Simulation summary

We ran r2SCAN on r2SCAN+rVV10 geometries on a surface Ir atom (bonded to 9 Ir, and to Cl of the adsorbate; 1.2 Å below the adsorbate-free surface's top heavy atom) beside intact adsorbed Si2Cl6 on 0.25 ML O(fcc)/Ir(111)-(2×2) (at a coverage of 0.98/nm²) (remark: at best metastable, as a reacted form is lower) and found that its Bader atomic charge q(Ir) in the electronic ground state is 0.01 e and its Bader charge on core-ionised Ir, counting the hole's positive charge is -0.15 e.